First-principles data

[PBEsol on HSE06 geometries] baddeleyite (zirconia), F_O, charge 0, spin 1/2, on the O site with 3 Zr at a mean 2.09 Å, about C1 symmetry, nucleus: Zr with 7 O at 2.06 to 2.29 Å, 5.73 Å from the atom with the most spin (remark: hardly checked against measurements for such a metal; the orbital term is left out, and may be large; the isotropic part lacks core polarization): ⁹¹Zr anisotropic hyperfine coupling constant b (A∥ = a + 2b) = 0.63 MHz